Calculated properties

amorphous InGaZnO4, O atom (of a hydroxyl; neighbours Ga at 2.02 Å (which has 6 O), In at 2.23 Å (5 O), In at 2.48 Å (5 O); H at 0.981 Å; 0.98 Å from the defect) at interstitial H (charge +1; as a hydroxyl; nearest metals In at 2.3 Å, Ga at 2.4 Å, In at 2.5 Å, Ga at 2.6 Å and Ga at 2.9 Å) by r²SCAN with half a core hole (remark: such values missed their lab check; a learned potential made the glass) => oxygen K-edge absorption threshold shift ΔE relative to the same atom in the absence of the defect 2.05 eV, shift in the center of gravity of the O K-edge absorption relative to the same atom without the defect 1.53 eV